Calculated properties

optB88-vdW//r2SCAN+rVV10 predicts that the reaction Ru(dmbd)(CO)3 → Ru(dmbd)(CO)2* + CO (Ru(dmbd)(CO)3 = tricarbonyl(2,3-dimethylbutadiene)ruthenium) on hydroxylated monoclinic HfO2(-111) slab with a terminal OH density of 2.3 nm⁻² and a bridging OH density of 2.3 nm⁻² (simulation cell cross-section 1.31 nm²) (remark: not checked against measurements) has a reaction energy before product desorption, relative to the separated reactants of -0.44 eV, an overall energy change of reaction from isolated reactants to isolated products of 0.20 eV and an energy of desorption of the volatile product of 0.64 eV.